Calculated properties

Formula	Space group	System	Theory	Remark	Result
bixbyite In2O3	Ia-3	v_O-v_O pair	DFT-HSE06	-	binding energy of the complex for Fermi level at the host's own trapped hole's level (positive = bound) -1.18 eV; binding energy of the complex for E_F = E_v + E_g/2 (positive = bound) -1.18 eV; binding energy of the complex for n-type limit, E_F = E_c (positive = bound) 0.81 eV; binding energy of the complex for neutral defects (positive = bound) 0.81 eV
alpha-BeI2	Ibam	Cu on Be's site, in equilibrium with the phases into which the crystal would decompose	r2SCAN+rVV10 with HSE06 band edges	-	E_form at the VBM (q = +1) 2.05 eV; E_form at the VBM (q = 0) 2.33 eV; E_form at the VBM (q = -1) 3.91 eV
AgAlSeS	Cc	Mg_Al center	r2SCAN with HSE06 band edges	-	unpaired electron number in the q = 0 state 1; unpaired electron number in the q = -1 state 0.00
FeSn2(110)	I4/mcm	outermost layer half a plane of Sn, subsurface Sn	DFT-r2SCAN	-	vacuum work function 4.46 eV
monoclinic ZrO2	-	interstitial palladium diffusion, q=+2	RPA+ on HSE06's orbitals	this method missed its lab check	migration energy within the (1 0 0) plane 3.69 eV
PbTe0.629S0.371	Fm-3m	configurationally random alloy	r2SCAN+rVV10	-	mixing enthalpy 33.3 meV per atom; regular-solution coefficient of the mixing energy 0.286 eV per shared site; mass density 7.93 g cm⁻³; V/V_Vegard − 1 0.9 %
Sr3Hg2(100)	P4/mbm	outermost layer half a plane of Sr, subsurface Hg	DFT-r2SCAN	-	average surface stress (f_xx + f_yy)/2 (positive in tension) 0.4 N/m
Rb2(OH)Br	P21/m	v_O center, under the most favorable growth conditions for the defect	r2SCAN+rVV10 with HSE06 band edges	further charges may be stable	formation energy with the Fermi level at midgap 0.33 eV